formula, space group, system, method, remark, M_tot per cell [μB], maximum atom-resolved spin moment [μB]
CuAlTe2, I-42d, "Ti incorporated on the Cu sublattice, 1 of 8 replaced", r²SCAN, -, 2.982, 1.714
PbHfO3, P2_1/m, "Sb incorporated on the Pb sublattice, Sb doping level: 12.5%", HSE06, doubtful, 0.000, 0.000